Computed values

| formula | system | theory | remark | initial-state contribution to the In 1s binding energy shift from the average over In atoms in the defect-free film [eV] | In 1s binding energy shift in the initial-state approximation, relative to the same atom without the defect [eV] |
|---|---|---|---|---|---|
| a-InGaZnO4 obtained at a quenching rate of 270 K ps⁻¹ | In atom (bonded to 4 O; 3.57 Å from the defect) at an O vacancy (charge +2; the missing O was bonded to 2 In, 1 Ga and 1 Zn; nearest metals In at 2.3 Å, Zn at 2.5 Å, In at 3.0 Å, Ga at 3.3 Å and Ga at 3.4 Å) | r²SCAN | not checked against measurements; a learned potential made the glass; includes a lasting rearrangement of the glass; without the cell's charged background, about 0.2 eV higher per unit of positive charge; with the core hole its sign may differ | -0.16 | -0.21 |